Computed values

compound, space group, method, result
monoclinic K5OCl, No. 15, r²SCAN+rVV10, average volume of potassium atoms by Bader partitioning 33.6 Å3; average volume of oxygen atoms by Bader partitioning 23.8 Å3; average volume of chlorine atoms by Bader partitioning 44.5 Å3
orthorhombic Mg5PdAg6, No. 71, DFT (r2SCAN), 450 nm reflectance 72 %; 550 nm reflectance 64 %; 633 nm reflectance 79 %; 650 nm reflectance 82 %